r2SCAN meta-GGA run on K4Pa3NbO12 [Im-3m] finished: electron DOS effective mass = 11 m₀, effective density of states for electrons at room temperature = 8.9e+20 per cm³, energy difference between the first and second conduction bands = 0.00 eV, hole eff. mass = 2.8 m₀, hole density-of-states effective mass = 9.2 m₀, effective density of states in the valence band at room temperature = 7.1e+20 per cm³